Simulation summary

When potassium copper sulfide (KCu2S2) [P-3m1] is calculated with r2SCAN+rVV10, the ΔH_f is -0.67 eV per atom.
When Ca4BiSbO [I4mm] is calculated with r²SCAN, the ΔH_f is -1.80 eV per atom.
We ran r²SCAN on InGaTeO6 [P312] and found that its ΔH_f is -1.61 eV per atom.
When CsCuF4 [I4/mcm] is calculated with r2SCAN+rVV10, the ΔH_f is -2.16 eV per atom.
When Rb2PtCl4F2 [I4/mmm] is calculated with r2SCAN+rVV10, the ΔH_f is -1.80 eV per atom.
When SrPtBi [P-6m2] is calculated with r2SCAN+rVV10, the ΔH_f is -0.83 eV per atom.
When NaCl-type ZrP is calculated with r²SCAN, the ΔH_f is -1.51 eV per atom.
We ran r2SCAN+rVV10 on Tl2I3Br [P4/nmm] and found that its ΔH_f is -0.55 eV per atom.
When scandium niobium tin boride (ScNbSnB2) [Amm2] is calculated with r²SCAN, the ΔH_f is -0.55 eV per atom.
When SrPd2Ge2 [I4/mmm] is calculated with r2SCAN+rVV10, the ΔH_f is -0.74 eV per atom.
When Li6V9O8(PO4)4 [P-3m1] is calculated with r2SCAN+U, the ΔH_f is -2.42 eV per atom.
When BiSbO3 [R3m] is calculated with HSE, the ΔH_f is -1.07 eV per atom.